Calculated properties

## Ru2CuAl3 (Cmmm)
PBEsol results
density of electronic states g(E) within roughly 0.2 eV on either side of the Fermi level: 0.319 states/eV per atom
arithmetic mean of the Voigt and Reuss shear moduli: 102.5 GPa
Young's modulus (Voigt–Reuss–Hill average): 260.1 GPa
Voigt-Reuss-Hill Poisson ratio ν_VRH: 0.269
longitudinal acoustic velocity (polycrystalline average): 6.643 km/s
transverse sound velocity vt of the polycrystalline aggregate: 3.733 km/s

## In₂Al₂NP₃ (Amm2), -1.5% equibiaxial strain in (001)
GFN1-xTB (tight binding) results
remark: without LO-TO splitting
highest optical phonon frequency at Γ: 403 cm⁻¹

## Sr4CoAu (P4/mmm)
SevenNet-0 (machine-learned potential) results
maximum phonon frequency at Γ (simulation cell): 113.1 cm⁻¹

## MgCuAgHfTe₄ (I4̄)
PBEsol results
mean atomic volume: 30.6 Å³/atom

## ordered Sn₀.₅Ge₀.₂Si₀.₃ (Imm2)
r²SCAN results
formation energy per atom: 0.13 eV per atom

## TaZrSi (Fmmm)
PBEsol results
remark: doubtful: it relaxed to a cell whose proportions differ from the given one's by over 8%
longitudinal acoustic velocity (polycrystalline average): 5.862 km/s
transverse sound velocity vt of the polycrystalline aggregate: 3.492 km/s
θD from the mean sound velocity: 447.0 K

## Cs₂KRbAgAuP₂ (P1)
PBEsol results
longitudinal acoustic velocity (polycrystalline average): 2.583 km/s
transverse sound velocity vt of the polycrystalline aggregate: 1.343 km/s
θD from the mean sound velocity: 142.5 K

## Mo₃Ni (Pm3̄n)
HISS results
mean atomic volume: 14.0 Å³/atom

## TiAu₄ (I4/m), +0.75% strain applied along the [100] axis
PBEsol results
remark: without LO-TO splitting
highest optical phonon frequency at Γ: 209 cm⁻¹

## TiNbWRu (Pmmm)
r²SCAN+SOC results
formation energy per atom: -0.31 eV per atom

## MgIrGa (I4mm), +2% equibiaxial strain in (001)
BLYP results
density of electronic states g(E) within roughly 0.2 eV on either side of the Fermi level: 0.541 states/eV per atom
average band velocity magnitude at EF: 3.676 10⁵ m/s
E_strain: 5.376 meV/atom
average in-plane normal stress (+ tensile, − compressive): 2.277 GPa

## ZrSnSe4 (C2/m)
r²SCAN results
remark: doubtful: it includes the strain energy of another functional's geometry
formation energy per atom: -0.94 eV per atom